Computed values

With DFT (LDA), we obtain for ZrO2:(In,Ta) in the polar Pca2₁ phase, on 6.25% and 6.25% of cation sites respectively (cell relaxed to zero stress, single Zr28In2Ta2O64 SQS, lowest-energy polarization inversion path found with no imposed uniformity, 32 f.u.) (remark: not checked against measurements) an energy barrier for polarization reversal of 35.2 meV per formula unit. With DFT (LDA), we obtain for wurtzite-structure GaN with 8.33% of its cation sites occupied by B (Ga44B4N48 SQS (one configuration), (0001) film strained biaxially by +2%, homogeneous +P to -P or reverse switching through the layered hexagonal structure) (remark: not checked against measurements) an energy barrier for polarization reversal of 425.5 meV per formula unit and a relative energy of the reversed state (initial state = 0, dopants not redistributed) of 0.0 meV per formula unit. Calculations on Sc-doped wurtzite GaN (25% of cations replaced), dopants in full columns along [0001] (unstressed, Ga36Sc12N48 simulation cell, polarization switching of 48 f.u. along the lowest unconstrained path identified) with HSE06 on r2SCAN+rVV10 geometries (remark: not checked against measurements) yield an energy barrier for polarization reversal of 89.9 meV per formula unit. Calculations on polar orthorhombic (Pca21) HfO2 with Ca on 3.12% of the cation sites and compensating vacancies on 1.56% of the O sites ((001) film at +1% biaxial strain, one quasi-random Hf31CaO63 cell, lowest unconstrained path found for polarization reversal in 32 formula units) with DFT (r2SCAN) (remark: not checked against measurements; the path passes a structure below both polar states) yield an energy barrier for polarization reversal of 20.1 meV per formula unit.